Computed values

crystal & case & functional & result \\
\hline
the second transition state in the aqueous cleavage of the Si-O bond of Si(OH)3-OC2H5 (a cluster model of deposited SiO2) by acid hydrolysis with H3O⁺ & 3 further explicit waters, etchant at 1 mol/L, associative path; at this point: Si-O breaks and H transfer & B3LYP-D4/C-PCM & Si-O distance (bond to the leaving group) 2.064 Å; magnitude of the imaginary frequency 460 cm-1 \\
the first transition state in the aqueous cleavage of the Si-O bond of Si(OH)3-OB(OH)2 (a cluster model of borosilicate glass) by F⁻ & 3 further explicit waters, etchant at 1 mol/L, associative path; at this point: Si-F forms & B3LYP-D4/C-PCM & Si-O distance (bond to the leaving group) 1.645 Å; magnitude of the imaginary frequency 177 cm-1; Si-F distance (forming bond) 2.142 Å; angle between the forming bond and the bond to the leaving group 86 degrees \\
the first intermediate in the aqueous cleavage of the Si-O bond of Si(OH)-O at a corner of the prism Si6O9, on the edge between its two triangles, whose other corners bear H (a cluster model of SiO2) by water (helped by H3PO4) & 3 further explicit waters, etchant at 1 mol/L, associative path; at this point: adduct & B3LYP-D4/C-PCM & Si-O distance (bond to the leaving group) 1.660 Å \\
the third transition state in the aqueous cleavage of the Si-O bond of Si(OSiH3)3-OH (a cluster model of SiO2) by HF with H3O⁺ & 3 further explicit waters, etchant at 1 mol/L, its parts already together, associative path; at this point: Si-O breaks & B3LYP-D4/C-PCM & Si-O distance (bond to the leaving group) 2.288 Å; magnitude of the imaginary frequency 110 cm-1 \\
product complex of the gas-phase reaction Al(CH3CH(CH3)O)(CH3)2 + SiCl(OSiH3)3 → Al(CH3)2Cl + Si(OSiH3)3(OCH(CH3)2) & singlet; second reactant: a molecular model of a chloride; surface modeled: silica & ωB97X-D3(BJ) & Si-O distance (bond that the reaction forms) 1.68 Å; Si-O Mayer bond order (bond that the reaction forms) 0.94 \\
first transition state in the aqueous cleavage of the Si-O bond of SiF3-OSiH3 (a cluster model of SiO2) by HF with H3PO4 & 3 further explicit waters, etchant at 1 mol/L, its parts already together, associative path; at this point: Si-F forms and H transfer & B3LYP-D4/C-PCM & Si-O distance (bond to the leaving group) 1.580 Å; magnitude of the imaginary frequency 107 cm-1; Si-F distance (forming bond) 2.749 Å; angle between the forming bond and the bond to the leaving group 76 degrees \\
the second transition state in the aqueous cleavage of the Si-O bond of SiF3-OSi(OH)F2 (a cluster model of SiO2) by HF & 3 further explicit waters, etchant at 1 mol/L, associative path; at this point: Si-O forms & B3LYP-D4/C-PCM & Si-O distance (bond to the leaving group) 1.696 Å; magnitude of the imaginary frequency 66 cm-1; Si-O distance (forming bond) 2.793 Å; angle between the forming bond and the bond to the leaving group 76 degrees \\
2nd TS of Si-O scission in SiO$_2$ wet etching (etchant HF, water solvent, cluster model Si(OH)$_3$-OSi(OH)F$_2$) & 3 further explicit waters, etchant at 1 mol/L, associative path; at this point: Si-O breaks and H transfer & B3LYP-D4/C-PCM & Si-O distance (bond to the leaving group) 2.134 Å; magnitude of the imaginary frequency 70 cm-1 \\